Simulation summary

Ir thermal ALD on Ir(211) with Ir(C2H4)2(acac) as precursor and O2 as co-reactant, doses: 10 Pa for 2 s then 100 Pa for 10 s, with 5 s purges, acac: acetylacetonate by a mean-field microkinetic model on rev-vdW-DF2 (worse than guessing on published processes) (remark: this model missed its lab check; every site acts as a step edge in the model; the model has no sink for the precursor's carbon, so any that stays limits growth; crowding rests on a rough rule; etching; that may be false, as this functional puts deposition too far uphill; the outcome rests on a by-product's vapour pressure, which is very unsure; etching may be this functional's error) -> net Ir growth per cycle (400 °C) -4.0 atoms/nm²